DFT results

Calculations on orthorhombic NiCaO$_3$ (Pnma) (treated as non-magnetic) with r²SCAN+U yield an atomic volume of 10.1 Å3/atom.

With DFT-PBE, we obtain for hexagonal AuScSi (P-6m2) a heat of formation of -0.76 eV atom⁻¹.